Calculated properties

Formula, Case, Theory, Remark, Result
α-cristobalite SiO2(101) with 4.9 single silanols per nm², "reaction Sn-O-H* + SiCl4 → Sn-O-SiCl3* + HCl (next cycle's ligand exchange; following O-H* + SnCl4 → O-SnCl3* + HCl and then O-SnCl3* + H2O → O-SnCl2(OH)* + HCl and then O-SnCl2(OH)* + H2O → O-SnCl(OH)2* + HCl and then O-SnCl(OH)2* + H2O → O-Sn(OH)3* + HCl; the grafted Sn is bonded to one O and one OH of the surface), 1.63 nm² cell", rev-vdW-DF2//r²SCAN+rVV10, r2SCAN+rVV10 missed its lab check on barriers; a higher saddle may lie on the way; the starting surface has a lower form, "ΔE‡ relative to the adsorbed reactants 0.44 eV; ΔE‡ relative to separated reactants -0.05 eV; reverse barrier from the adsorbed products 0.75 eV; overall activation energy (maximum energy increase from any state to any later state, including desorption) 0.44 eV"
otherwise bare Ge(001)-(2×1), "reaction BCl* → B* + Cl* (decomposition of an adsorbed fragment; the group's Cl moves to a surface Ge atom that is two bonds from its site) bridging the two atoms of one dimer (Ge and Ge), 2.56 nm² cell", HSE06-D3(BJ)//r²SCAN+rVV10, r2SCAN+rVV10 missed its lab check on barriers, "activation energy Ea 1.23 eV; Ea,rev 1.11 eV"
"Cl-Si(100) surface (2×1, 1 Cl on each dimer atom)", "etch step Cl2(g) → Cl (held as an anion, near the surface but with no covalent bond to it) + Cl (on the site's own Si and its neighbour Si), with the surface's Si-Si parted (the first reaction of Cl2 near the Si-Ge back bond of (*Ge)(*Si)(*SiCl)SiCl; Ge in place of one of the site's Si neighbours), 1.18 nm² cell", HSE06-D3(BJ)//r²SCAN+rVV10, r2SCAN+rVV10 missed its lab check on barriers; another bond may react more easily, "reaction barrier measured from the adsorbed initial state 0.82 eV; E(TS) − E(separated reactants) 0.63 eV; Ea,rev 0.64 eV; overall activation barrier ΔE‡ (largest uphill difference between any state and a subsequent one) 0.82 eV"